Simulation summary

[r2SCAN+rVV10] m-ZrO2 (010) slab in vacuum (P21/c, 6 cation layers), +3% equibiaxial strain, adsorbate-free (remark: not checked against measurements): surface stress fxx (x along the 5.28 Å cell edge, tensile > 0) = 2.68 N/m, magnitude of the shear component of the surface stress along the 5.28 Å axis = 0.16 N/m